DFT results

[r2SCAN-D4//ωB97X-D3(BJ)] the gas-phase dissociative electron attachment e⁻ + Se(NH2)(OiPr) → Se(OiPr) + NH2⁻ (remark: not checked against measurements): thermodynamic threshold (T = 0 K) = 1.87 eV
[B2GP-PLYP-D3(BJ)//ωB97X-D3(BJ)] polar dissociation of an isolated CBr2I2 molecule to CBrI2⁺ and Br⁻ by electron impact (remark: not checked against measurements): thermodynamic threshold (T = 0 K) = 6.44 eV
[r²SCAN] InGaZnO4 (amorphous, quench rate = 3 K/ps), In atom (bonded to 4 O at 2.06 to 2.13 Å), sample 1, generated by quenching, no defect introduced (remark: such values missed their lab check, which had only other elements; a learned potential made the glass; the sign means little, as η is near 1): QCC C_Q for In-115 = -191 MHz, asymmetry parameter η of the electric field gradient tensor = 0.97
[PBE0-D3(BJ)] gaseous In(Me-amd)3, Me-amd: N,N'-dimethylacetamidinato: smallest In-N interatomic distance, central atom to ligand = 2.238 Å, upper end of the range of central In to ligand N distances = 2.243 Å, q(In) of the central atom, IAO = 1.09 e, atoms-in-molecules (AIM) charge of the central In atom = 1.83 e